an As dangling bond (backed by one As, one Ga and one In) with added Br near the interface of Al2O3 on As-terminated In0.5Ga0.5As(001), 0.9 Å into the In0.5Ga0.5As from interface 1, the upper As-terminated (001) face of In0.5Ga0.5As against Al2O3
functional: r2SCAN meta-GGA
remark: one site in one model; shallow levels aren't counted; a lower structure may be missing; the passivant also bonds to other atoms
thermodynamically stable charge state for all Fermi levels in the In$_{0.5}$Ga$_{0.5}$As gap: 0.00 e